crystal	symmetry	case	functional	remark	initial-state contribution to the As 3d XPS binding-energy shift from the pristine crystal, averaged over 2 atoms 3.1 Å from the defect centre [eV]	As 3d EB(defective) − EB(pristine) in the initial-state picture for an atom 3.2 Å from the defect centre [eV]	initial-state contribution to the As 3d XPS binding-energy shift from the pristine crystal, averaged over 4 atoms 3.9 Å from the defect centre [eV]	As 3d EB(defective) − EB(pristine) in the initial-state picture for an atom 4.5 Å from the defect centre [eV]
zinc-blende GaAs	F-43m	O on As's site next to Si on Ga's site, charge 0	DFT (r2SCAN)	such values missed their lab check; one k-point can split like atoms by about 0.3 eV	0.20	0.31	-0.01	0.07